First-principles data

A surface O atom (bonded to H and Si; donating an H bond to S; 1.3 Å below the adsorbate-free surface's top heavy atom) beside reacted EtSH (split into C3H8S (with CH3 from the slab, with no bond to the surface) and H (on O)) on α-cristobalite SiO2(101) with 4.9 OCH3 per nm² (coverage 0.61 per nm²) was studied in PBEsol ΔSCF on r2SCAN+rVV10 geometries (remark: its lab check passed, but had no case like this; other products may be lower), where its O 1s core ionization energy (relative to the vacuum level of the surface with no adsorbate, calibrated using one experimental peak) equals 536.51 eV and its ΔE_B(O 1s) relative to the substrate line equals -0.35 eV.